{"compound": "Ba2PdIn4Ga3", "space_group": "P-4m2", "method": "r2SCAN meta-GGA", "mean Bader basin volume (Ba) [Å³]": 28.0, "mean Bader basin volume (Pd) [Å³]": 25.1, "mean Bader basin volume (In) [Å³]": 26.1, "mean Bader basin volume (Ga) [Å³]": 24.3}
{"compound": "FeRe2O8", "space_group": "C2/m", "method": "r2SCAN+U+rVV10", "mean Bader basin volume (Fe) [Å³]": 9.2, "mean Bader basin volume (Re) [Å³]": 11.3, "mean Bader basin volume (O) [Å³]": 15.9}
{"compound": "C12H8N2O5", "space_group": "C2/c", "method": "r2SCAN+rVV10", "mean Bader basin volume (C) [Å³]": 10.3, "mean Bader basin volume (H) [Å³]": 5.6, "mean Bader basin volume (O) [Å³]": 16.2, "mean Bader basin volume (N) [Å³]": 7.2}
{"compound": "LiSrFeF6", "space_group": "P2_1/c", "method": "r2SCAN+U", "mean Bader basin volume (Li) [Å³]": 2.9, "mean Bader basin volume (Sr) [Å³]": 16.7, "mean Bader basin volume (Fe) [Å³]": 7.3, "mean Bader basin volume (F) [Å³]": 15.1}